Computed values

[HSE06 (partly with r²SCAN force constants) + T-matrix and Boltzmann transport] alpha-alumina, Mgᵢ, charge state +2, free-carrier scattering neglected, defect concentration 1 × 10²⁰ cm⁻³, directionally averaged (remark: the same calculation in r2SCAN missed its lab check on dopants that give free carriers; the defect's scattering is probably a little low): lattice thermal conductivity at 300 K (with only the defect's force-constant change, as if it had no mass) = 30.8 W/(m K)
[RPBE on rescaled r²SCAN geometries] W [Im-3m], free-standing 1.27 nm diameter [100] nanowire, 25 atoms per repeat (remark: this method missed its lab check on elements' work functions): work function = 4.08 eV